Computed values

| crystal | space group | system | theory | remark | isotropic ¹⁷⁷Hf hyperfine coupling a [MHz] | axial ¹⁷⁷Hf hyperfine coupling b (A∥ = a + 2b) [MHz] |
|---|---|---|---|---|---|---|
| monoclinic HfO2 | P21/c | F on O's site next to interstitial H, charge +1, spin 1/2, on the O site with 3 Hf at a mean 2.08 Å, about C1 symmetry, nucleus: Hf with 7 O at 2.06 to 2.25 Å, 3.2 Å from the atom with the most spin | PBEsol on HSE06 geometries | hardly checked against measurements for such a metal; this charge is never the stable one; the orbital term is left out, and may be large; the isotropic part lacks core polarization | -10.3 | 5.19 |